Simulation summary

We ran HSE06 (partly with r2SCAN force constants) + T-matrix and Boltzmann transport on a vanadium substitutional on Ga in monoclinic Ga2O3 (octahedral Ga site, +2 charge state, free-carrier scattering neglected, defect concentration 1×10²⁰ cm⁻³) (remark: the same calculation in r2SCAN missed its lab check on dopants that give free carriers; the defect's scattering is probably a little low; the change in the bonds probably reaches beyond the atoms calculated) and found that its mean phonon-defect scattering rate from the force-constant change alone (1.5 THz) is 9.3 ns⁻¹, its mean phonon-defect scattering rate from the force-constant change alone (2 THz) is 46 ns⁻¹, its mean phonon-defect scattering rate from the force-constant change alone (3 THz) is 150 ns⁻¹, its mean phonon-defect scattering rate from the force-constant change alone (4 THz) is 95 ns⁻¹ and its mean phonon-defect scattering rate from the force-constant change alone (6 THz) is 70 ns⁻¹. When Ce on Zn's site in ZnInGaO4 (R3m) (ordered model, charge +2, no free-carrier scattering, 1e20 defects/cm³) is calculated with HSE06 (partly with r2SCAN force constants) + T-matrix and Boltzmann transport (remark: the same calculation in r2SCAN missed its lab check on dopants that give free carriers; the defect's scattering is probably a little low; the real, disordered material conducts heat much less well), the mean phonon-defect scattering rate from the force-constant change alone (0.5 THz) is 0.16 ns⁻¹, the mean phonon-defect scattering rate from the force-constant change alone (1 THz) is 2.6 ns⁻¹, the mean phonon-defect scattering rate from the force-constant change alone (1.5 THz) is 23 ns⁻¹, the mean phonon-defect scattering rate from the force-constant change alone (2 THz) is 51 ns⁻¹, the mean phonon-defect scattering rate from the force-constant change alone (3 THz) is 80 ns⁻¹ and the mean phonon-defect scattering rate from the force-constant change alone (4 THz) is 44 ns⁻¹. We ran r2SCAN + T-matrix and Boltzmann transport on Ni on Al's site in wurtzite AlN (P63mc) (charge -2, 1 unpaired electron, no free-carrier scattering, 1e20 defects/cm³) (remark: this method missed its lab check on dopants that give free carriers; the defect's scattering is probably a little low; leaves out scattering by the defect's spin or reorientation) and found that its mean phonon-defect scattering rate from the force-constant change alone (2 THz) is 0.49 ns⁻¹, its mean phonon-defect scattering rate from the force-constant change alone (3 THz) is 3.2 ns⁻¹, its mean phonon-defect scattering rate from the force-constant change alone (4 THz) is 48 ns⁻¹, its mean phonon-defect scattering rate from the force-constant change alone (6 THz) is 94 ns⁻¹, its mean phonon-defect scattering rate from the force-constant change alone (8 THz) is 130 ns⁻¹ and its mean phonon-defect scattering rate from the force-constant change alone (12 THz) is 130 ns⁻¹. We ran PBEsol (partly with r2SCAN force constants) + T-matrix and Boltzmann transport on interstitial P in wurtzite GaN (P63mc) (neutral, 1 unpaired electron, 1e20 defects/cm³) (remark: the same calculation in r2SCAN missed its lab check; leaves out scattering by the defect's spin or reorientation; from a small supercell, whose images affect the defect strongly) and found that its mean phonon-defect scattering rate from the force-constant change alone (1 THz) is 0.22 ns⁻¹, its mean phonon-defect scattering rate from the force-constant change alone (1.5 THz) is 1.3 ns⁻¹, its mean phonon-defect scattering rate from the force-constant change alone (2 THz) is 5.4 ns⁻¹, its mean phonon-defect scattering rate from the force-constant change alone (3 THz) is 64 ns⁻¹, its mean phonon-defect scattering rate from the force-constant change alone (4 THz) is 120 ns⁻¹ and its mean phonon-defect scattering rate from the force-constant change alone (6 THz) is 79 ns⁻¹.